Computed values

PbGe3SSe3 (R3m) by r2SCAN => hole mass (harmonic mean over directions) 0.180 m_e
lanthanum copper oxysulfide (P4/nmm), -3% uniaxial strain along [110] by HSEsol => theoretical band gap 2.80 eV [lab value: unstrained LaCuOS (P4/nmm): band gap = 3.1 eV (298 K)]